Formula	Symmetry	System	Theory	Remark	Result
BaCa2Y6O12	P-6	holes	r2SCAN+SOC	The holes are so heavy that they may hop rather than move in bands, which the calculation assumes	900 K Seebeck coefficient when doped to 1e+18 carriers per cubic centimeter 850 uV/K; 900 K Seebeck coefficient when doped to 1e+19 carriers per cubic centimeter 652 uV/K; 900 K Seebeck coefficient when doped to 1e+20 carriers per cubic centimeter 453 uV/K; 900 K Seebeck coefficient when doped to 1e+21 carriers per cubic centimeter 255 uV/K
SrI2	Pnma	300 K	r2SCAN+rVV10	-	single-grain lattice thermal conductivity κl (a axis, 100 nm grain) 0.64 W/(m K); κL ∥ b (within one 100 nm grain) 0.77 W/(m K); c-axis lattice thermal conductivity of a single 100 nm grain 0.77 W/(m K)